Calculated properties

optB88-vdW run on Sr3Ag2Sn2P4 in P-3m1, constrained to the Sr3Ag2Zn2P4 lattice finished: calculated energy band gap = 0.00 eV
HISS run on BaIr2Sb2 in I4/mmm finished: calculated energy band gap = 0.00 eV
LDA run on BaTl2Te4 in Cccm (remark: doubtful: the gap is so narrow that the bands may be crossed or inverted) finished: calculated energy band gap = 0.11 eV
PBEsol run on B5N2P2As in I-4m2 (remark: doubtful: the gap is so narrow that the bands may be crossed or inverted) finished: calculated energy band gap = 0.08 eV
DD-r2SCANH run on SrMg3O4 in Cmmm, constrained to the CaMg3O4 lattice finished: calculated energy band gap = 6.93 eV
PBE0 run on zinc-blende boron phosphide in F-43m finished: calculated energy band gap = 2.67 eV; vs observed: band gap 2.0 eV (298 K)
PBEsol run on YRuCu in Imma, (001) plane strained biaxially by +2% finished: calculated energy band gap = 0.00 eV
WC run on AlSb in P63/mmc, -1% biaxial strain in the (0001) plane finished: calculated energy band gap = 0.00 eV; vs observed: unstrained AlSb (F-43m): band gap 1.63 eV (300 K, bulk)
rSCAN run on YRu2Ga2C in P4/mmm finished: calculated energy band gap = 0.00 eV
HSE06 run on LaRhGa in Amm2 finished: calculated energy band gap = 0.00 eV
LDA run on CdMg2O3 in P3m1 finished: calculated energy band gap = 0.91 eV
r2SCAN+SOC run on In3AlAsSb3 in P3m1, constrained to the Ga3AlAsSb3 lattice finished: calculated energy band gap = 0.00 eV
HSE12s run on B2AsSb in R3m, +3% [1-100] uniaxial strain, lateral dimensions fixed finished: calculated energy band gap = 1.06 eV
LDA (VWN) run on beta-lead(II) oxide, (100) plane strained biaxially by -0.5% finished: calculated energy band gap = 2.00 eV; vs observed: unstrained PbO (β-PbO massicot, orthorhombic, Pbcm): band gap 2.7 eV
PBEsol+D3(BJ) run on Ag3SbS2Te2 in C2 (remark: doubtful: the gap is so narrow that the bands may be crossed or inverted) finished: calculated energy band gap = 0.10 eV
optB88-vdW run on VPbO2 in R-3m, +2% uniaxial strain along [11-20] finished: calculated energy band gap = 0.00 eV